{"formula": "La2Ru2GeSi", "sg": "P4mm", "xc": "DFT-PBEsol", "heat of formation [eV per atom]": -0.75}
{"formula": "α-cristobalite GeO2", "sg": "P41212", "xc": "SevenNet-0 (machine-learned potential)", "heat of formation [eV per atom]": -1.66, "measured": "GeO2 (phase not stated): formation enthalpy = -539.2 kJ/mol"}
{"formula": "Au₂Sr", "sg": "Fd3̄m, no. 227", "xc": "revTPSS", "heat of formation [eV per atom]": -0.50}
{"formula": "AuV₂", "sg": "C2/m, no. 12", "xc": "PET-OMat-S (machine-learned potential)", "heat of formation [eV per atom]": -0.04}
{"formula": "Sn₂PtSrSi", "sg": "I4mm, no. 107", "xc": "hybrid DFT (HSE06)", "heat of formation [eV per atom]": -0.65}
{"formula": "Sn₃Si₂C₃", "sg": "Fmm2, no. 42", "xc": "BEEF-vdW", "heat of formation [eV per atom]": 0.62}
{"formula": "PtNiY₂C", "sg": "P4/mmm, no. 123", "xc": "DFT (r2SCAN)", "heat of formation [eV per atom]": -0.78}
{"formula": "L12 AgPt₃", "xc": "hybrid DFT (HSE06)", "heat of formation [eV per atom]": -0.01}
{"formula": "ZrSi2C3", "sg": "I-4m2", "xc": "DFT (r2SCAN)", "heat of formation [eV per atom]": -0.13}
{"formula": "GaPdPt₂", "sg": "P4/mmm, no. 123", "xc": "DFT-PBEsol", "heat of formation [eV per atom]": -0.40}
{"formula": "NbNaCs₂Se₄", "sg": "I4̄2m, no. 121", "xc": "SevenNet-0 (machine-learned potential)", "heat of formation [eV per atom]": -1.09}
{"formula": "Ti₄Hf₂CN₅", "sg": "P3m1, no. 156", "xc": "vdW-DF-cx", "remark": "doubtful: it includes the strain energy of another functional's geometry", "heat of formation [eV per atom]": -1.80}
{"formula": "Nb₄Ta₄VHf", "sg": "P1̄, no. 2", "xc": "optPBE-vdW", "heat of formation [eV per atom]": 0.04}
{"formula": "GaNaTe₂", "sg": "I4/mcm, no. 140", "xc": "DFT-PBEsol", "heat of formation [eV per atom]": -0.57}
{"formula": "KRbO2", "sg": "Imm2", "xc": "MACE-MPA-0 (machine-learned potential)", "heat of formation [eV per atom]": -1.15}
{"formula": "NbMoB2", "sg": "Amm2", "xc": "hybrid DFT (HSE06)", "heat of formation [eV per atom]": -0.75}
{"formula": "BiCuTe", "sg": "Pmn2₁, no. 31", "xc": "BEEF-vdW", "heat of formation [eV per atom]": 0.01}
{"formula": "PbSnC₃Si₃", "sg": "Pm, no. 6", "xc": "SOGGA", "heat of formation [eV per atom]": 0.55}
{"formula": "ZrMnPt", "sg": "P4/nmm", "xc": "MS2", "remark": "not the ground state; doubtful: it includes the strain energy of another functional's geometry", "heat of formation [eV per atom]": -0.44}
{"formula": "Li2CdSnTe3Se", "sg": "Cm", "xc": "MACE-MPA-0 (machine-learned potential)", "heat of formation [eV per atom]": -0.64}
{"formula": "ordered SnSe₀.₅Te₀.₅", "sg": "Pmmn, no. 59", "xc": "SOGGA11", "heat of formation [eV per atom]": -0.40}
{"formula": "PbLi₂GeSe₂S₂", "sg": "Fmm2, no. 42", "xc": "DFT (r2SCAN)", "heat of formation [eV per atom]": -0.91}
{"formula": "NbRbS₃", "sg": "Cmc2₁, no. 36", "xc": "DFT (r2SCAN)", "heat of formation [eV per atom]": -1.30}
{"formula": "TiNH", "sg": "F4̄3m, no. 216", "xc": "DFT (LDA)", "heat of formation [eV per atom]": -1.15}
{"formula": "Ti₄SiCN₂", "sg": "Pmm2, no. 25", "xc": "DFT (r2SCAN)", "heat of formation [eV per atom]": -0.91}
{"formula": "Pb3CdS4", "sg": "C2/m", "xc": "DFT (r2SCAN)", "heat of formation [eV per atom]": -0.69}
{"formula": "SnHf₂N", "sg": "R3̄m, no. 166", "xc": "RPA@r²SCAN", "heat of formation [eV per atom]": -0.97}
{"formula": "AlAu₂Zn", "sg": "Cm, no. 8", "xc": "vdW-DF3-opt1", "remark": "doubtful: it includes the strain energy of another functional's geometry", "heat of formation [eV per atom]": -0.29}
{"formula": "InCuSb", "sg": "P2₁/m, no. 11", "xc": "hybrid DFT (HSE06)", "remark": "doubtful: it includes the strain energy of another functional's geometry", "heat of formation [eV per atom]": 0.04}
{"formula": "Sn₂Sb₂Se₅", "sg": "Cm, no. 8", "xc": "LAK", "remark": "doubtful: it includes the strain energy of another functional's geometry", "heat of formation [eV per atom]": -0.21, "measured": "Sn2Sb2Se5 (phase not stated): formation enthalpy = -338.6 kJ/mol (298 K, EMF)"}
{"formula": "Mo2Al", "sg": "I4/mmm", "xc": "DFT (r2SCAN)", "heat of formation [eV per atom]": -0.17}
{"formula": "LuNa₃Br₆", "sg": "R3, no. 146", "xc": "DFT-PBEsol", "heat of formation [eV per atom]": -1.79}